First-principles data

Within r²SCAN, monoclinic Y₄Fe₂InGe₄ (C2/m) is found to have an E_f of -0.72 eV atom⁻¹.

Within r²SCAN, the (001) surface of PbBi2Nb2O9 (I4/mmm) (remark: perhaps lowered by a distortion) is found to have a surface energy γ of 0.75 J/m².

Within a calculation of effective masses (r2SCAN on HSE06's structure, without spin-orbit coupling), monoclinic Mg₂NbN₃ (C2/c) is found to have an energy separation between the CBM and the opposite-spin conduction band edge of 0.00 eV, a splitting between the lowest and next conduction bands at the conduction band minimum of 1.55 eV, a closest approach in energy of the top valence band to the next lower band around the VBM of 0.40 eV, a smallest principal effective mass of holes of 0.46 m_0, a hole effective mass in the heaviest direction of 1.43 m_0 and an energy separation between the VBM and the opposite-spin valence band edge of 0.00 eV.

tetragonal Co₂ZnGa (I4/mmm) was studied in r2SCAN+DMFT at 600 K with a fixed double counting, paramagnetic, with an assumed rate for phonons (remark: with mostly assumed scattering), where its ρ(T = 600 K) calculated within DMFT equals 32 uOhm cm.